Calculated properties

We ran PBEsol+DMFT on Rh₂BaGe₂ [I4/mmm, #139] and found that its largest lasting moment of a d shell in the paramagnet is 0.037 μB, its largest instantaneous moment of a d shell is 1.167 μB and its mass enhancement of the quasiparticles is 1.045. When RuTa₂ [P-3m1, #164] is calculated with PBEsol+DMFT, the largest lasting moment of a d shell in the paramagnet is 0.000 μB, the largest instantaneous moment of a d shell is 1.504 μB and the mass enhancement of the quasiparticles is 1.038. We ran PBEsol+DMFT on CdRuCaH₆ [Cm, #8] and found that its largest lasting moment of a d shell in the paramagnet is 0.014 μB and its largest instantaneous moment of a d shell is 1.231 μB. When Cu₂BaO₃ [Cmmm, #65] is calculated with PBEsol+DMFT, the largest lasting moment of a d shell in the paramagnet is 0.788 μB and the largest instantaneous moment of a d shell is 0.920 μB. We ran PBEsol+DMFT on NiTa [P4/mmm, #123] (in the unit cell of TaPt) and found that its largest lasting moment of a d shell in the paramagnet is 0.099 μB, its largest instantaneous moment of a d shell is 1.069 μB and its mass enhancement of the quasiparticles is 1.235. When Cr10MnCu [C2/m] is calculated with PBEsol+DMFT, the largest lasting moment of a d shell in the paramagnet is 1.392 μB, the largest instantaneous moment of a d shell is 2.504 μB and the mass enhancement of the quasiparticles is 1.788. When Ni₂VZrGe₄ [P4mm, #99] is calculated with PBEsol+DMFT, the largest lasting moment of a d shell in the paramagnet is 0.507 μB, the largest instantaneous moment of a d shell is 1.983 μB and the mass enhancement of the quasiparticles is 1.369. When MgMoN2 [P63mc] is calculated with PBEsol+DMFT, the largest lasting moment of a d shell in the paramagnet is 0.000 μB and the largest instantaneous moment of a d shell is 1.651 μB.